a slab model of the orthorhombic Pca21 ZrO2 (110) surface (free-standing, 8 cation layers) (P ∥ c, 1 HF(ads) per face, 37 Å² cell) was studied in r2SCAN+rVV10 (remark: not checked against measurements), where its surface stress along the 5.08 Å cell edge (tensile positive) equals -1.59 N/m, its surface stress ⊥ 5.08 Å cell edge (+ tensile, − compressive) equals 0.79 N/m and its magnitude of the shear component of the surface stress along the 5.08 Å axis equals 0.01 N/m.